Simulation summary

r²SCAN run on bcc iron (#229), (411) face finished: surface energy = 2.58 J/m² [measured: Fe (Im-3m): mean surface energy 1.95 J/m² (in ultra high vacuum or helium)]
r²SCAN run on V₅Te₈ (#12), (201̄) face finished: surface energy = 0.45 J/m²